Computed values

Crystal  Case  Theory  Remark  Eb,rev referenced to the adsorbed products [eV]
otherwise H-covered Si(110)  reaction GeH3* + H* → GeH2* + H2(g) (elimination from an adsorbed fragment; the group's H leaves with the other site's H) at two bonded surface atoms (Si-GeH3 and Si-H), 1.25 nm² cell  RPBE//r²SCAN+rVV10  not checked against measurements; may be too high, as the path was followed without spin; the path's product lies well above the lowest  0.16